HSE06 predicts that Cl on C's site next to P on Si's site in 4H-SiC (space group P63mc) (4H polytype, charge +1, spin 1/2, on the hexagonal site of C and the hexagonal site of Si, about Cs symmetry, nucleus: C with 4 Si at 1.86 to 1.89 Å, 4.39 Å from the atom with the most spin, mean of 2 alike) has an isotropic ¹³C hyperfine coupling constant of 23.8 MHz, an anisotropic ¹³C HFC A$_{aniso}$ (A∥ = A$_{iso}$ + 2A_aniso) of 1.08 MHz, a local spin population from Voronoi analysis of 0.013 electrons, a spin-up minus spin-down s occupation in the atom's PAW sphere of 0.004 electrons and a p-projected spin magnetization within the atom's PAW sphere of 0.005 electrons. TASK predicts that the oxygen vacancy with an added fluorine atom near the interface of SiO$_{2}$ deposited on the polar faces of Al$_{0.25}$Ga$_{0.75}$N (1.0 Å inside a-SiO$_{2}$, from interface 1, the metal face (0001) of Al$_{0.25}$Ga$_{0.75}$N against SiO$_{2}$) (remark: one site in one model; the same calculation in HSE06 missed its lab check) has a +1/-1 trap level above the Al$_{0.25}$Ga$_{0.75}$N valence band edge of 3.20 eV. r²SCAN on HSE06 geometries gives a Hg substitutional on Ga in α-gallium mononitride (charge +1, spin 1, about Cs symmetry, nucleus: Hg with 4 N at 2.12 to 2.29 Å, part of the defect, 2.28 Å from the atom with the most spin) (remark: the isotropic part lacks core polarization) an isotropic ¹⁹⁹Hg hyperfine coupling a of -943 MHz and an anisotropic ¹⁹⁹Hg hyperfine constant b (A∥ = a + 2b) of -29.6 MHz. PBEsol on r²SCAN+rVV10 geometries predicts that a shorted capacitor of wurtzite AlN (0001) between HfN(110) electrodes (8 cation planes thick, rock-salt HfN strained to fit the film, abrupt single-domain model) (remark: not checked against measurements) has an out-of-plane electric field E$_{film}$ (negative if opposed to the polarization P) of -5.7 MV/cm. r²SCAN gives C at a vacancy trap on the Mo sublattice of orthorhombic molybdenum mononitride (space group Pnma) (1 N neighboring C, with off-lattice displacement of host N) a smallest ħω of the three localized C modes in a rigid host lattice of 53 meV, an intermediate ħω of the three localized C modes in a rigid host lattice of 73 meV and a ħω_max of the three C modes (fixed host) of 135 meV. HSE06 (partly with r²SCAN force constants) + T-matrix and Boltzmann transport predicts that a B substitutional on O in B4 zinc monoxide (q = +3, B relaxed off-site to a vacancy–interstitial-like geometry, no electron–phonon scattering, defect density 1e20 cm⁻³, T = 300 K, relaxation time approximation) (remark: the same calculation in r2SCAN missed its lab check on dopants that give free carriers; the defect's scattering is probably a little low; from a small supercell, whose images affect the defect strongly; the force constants are rough) has a phonon frequency at 50% cumulative lattice thermal conductivity of 1.4 THz and a Λ$_{ph}$ at 50% cumulative κ$_{ph}$ of 130 nm. r²SCAN on r²SCAN+rVV10 geometries predicts that the reaction Si-O + H2 → Si-H + H-O of one molecule with one Si-O bond in a-Hf$_{2}$Si$_{2}$O$_{5}$N$_{2}$ (averaged over 3 representative bonds) (remark: the same calculation in r2SCAN+rVV10 missed its lab check on reaction energies; a learned potential made the glass; the search is unsure in glasses with a metal; at some sites the attacked bond doesn't fully break) has an energy of the product minus that of the free molecule plus the empty glass of 1.76 eV. HSE06 gives Sb on Hf's site in HfSiO4 (space group I41/amd) (charge 0, spin 1/2, about D2d symmetry, nucleus: O with 1 Si at 1.62 Å, 1 Hf at 2.11 Å and 1 Sb at 2.31 Å, 2.31 Å from the atom with the most spin, mean of 4 alike) (remark: this charge is never the stable one) an isotropic part of the ¹⁷O hyperfine tensor of -21.8 MHz, an anisotropic ¹⁷O hyperfine coupling constant b (A∥ = a + 2b) of -9.02 MHz, a ¹⁷O quadrupole coupling constant of 3.29 MHz, a η$_{EFG}$ of 0.65, a local spin population from Voronoi analysis of 0.054 electrons and a spin-up minus spin-down s occupation in the atom's PAW sphere of 0.003 electrons. r²SCAN+rVV10 predicts that one Ge atom adsorbed on Si(111) with each topmost Si atom capped by a single Cl (remark: the adatom is metastable, as it's lower once it enters or rearranges the surface) has a nearest-neighbor Cl distance at the lowest-energy site of 2.64 Å, a h$_{ad}$ at the global-minimum site (zero at the clean surface's outermost atom) of 0.48 Å and an unsigned Hirshfeld spin moment of the adatom in its ground-state adsorption site of 0.00 μB. HSE06 ΔSCF on r²SCAN+rVV10 geometries predicts that an N atom (bonded to 2 C and Al, and to Hf of the surface) of intact adsorbed Al(NMe2)3 on OH-terminated amorphous HfO$_{2}$ (6.7 OH nm⁻²) (θ = 0.84 nm⁻²) (remark: not checked against measurements; one small patch, and a learned potential made the glass; at best metastable, as a reacted form is lower) has a binding-energy shift of the N 1s photoelectron peak relative to N attached to 2 C and one Al in gaseous tris(dimethylamino)alane of -0.48 eV. PBEsol on HSE06 geometries predicts that a Tc substitutional on Ti in tetragonal strontium titanium trioxide (charge -1, spin 1, about C2h symmetry, nucleus: Ti with 6 O at 1.92 to 1.99 Å, 3.9 Å from the atom with the most spin, mean of 2 alike) (remark: not checked against measurements; some of the distortion may be the host's own; the sign means little, as η is near 1) has a nuclear quadrupole coupling constant C$_{Q}$ of ⁴⁷Ti of 1.42 MHz. r²SCAN predicts that Se segregated at the Σ9 (114)[1$\bar{1}$0] symmetric tilt grain boundary in bcc Mo (replacing Mo at the most compressed boundary site, coverage of one solute atom per 0.84 nm²) (remark: this method missed its lab check) has an E$_{seg}$ relative to a substitutional site in bulk Mo (negative if bound) of -1.84 eV. r²SCAN-D4/SMD//B3LYP-D4 predicts that HF$_{2}$⁻-induced splitting of Sc(OH)F(H$_{2}$O)-NHSc(OH)$_{2}$(H$_{2}$O) (ScN model cluster) at its Sc–N bond under aqueous conditions (extra explicit waters: 3, etchant: 1 M, path: new group binds to the metal first) (remark: this method missed its lab check; includes the metal's uptake of water; the metal may hold too few waters; forms with a further bridge, which can be much lower, were left out) has a Gibbs free energy of the product complex relative to the separated reactants at 25 °C of -211.3 kJ/mol. RPBE predicts that tetragonal tantalum trialuminide (space group I4/mmm) (D0₂₂ type, tensile loading along [001] superimposed on 4 GPa hydrostatic pressure held fixed, remaining stresses relaxed, stress and strain referred to the pressurized reference state) (remark: past the first instability in r2SCAN) has a true tensile stress at 32.5% strain of 31.4 GPa. RPBE//rev-vdW-DF2 predicts that c-C(CH$_{2}$CH$_{3}$)(Si)CHCHCHCH on CoSi$_{2}$(110) with mixed Co/Si termination (remark: the same calculation in rev-vdW-DF2 missed its lab check) has a ΔE$_{form}$ with CH$_{4}$, SiH$_{4}$ and H$_{2}$ gases as the energy reference of 7.86 eV. r²SCAN ΔSCF predicts that an added Si atom (bonded to 1 C at 1.99 Å, 2 Al at 2.72 to 2.73 Å and 1 Hf at 3.22 Å; in the electrode's outer plane) at Si on Ti's site (in the electrode's outer plane) in a stack of Ti$_{3}$AlC(001)/m-HfO$_{2}$(001)/Ti$_{3}$AlC(001) MIM structure (remark: atoms' shifts narrowly missed their lab check; one small model of the interface; atoms move off their sites; the stack's own moments are left out; the oxide's binding energies are probably too high) has a Fermi-level-referenced Si 2p binding energy (calibrated with one measured line) of 99.88 eV.